Calculated properties

crystal  case  method  remark  Rice-Wang change in the work of separation per solute atom (negative if embrittling) (solute on the TiSi2 fracture surface) [eV]
Cl substituting for Si at the coincidence interface of C54 TiSi2(001) with two sheets of graphene  one solute atom per 0.59 nm², matched at 1:4 surface cells, rotated by 0.1°, graphene strained by -2.8% and -3.4%, with a the shortest axis and c the longest  RPBE+D4  the same calculation in r2SCAN missed its lab check; an idealized interface, with no sites tried inside the graphene  -0.96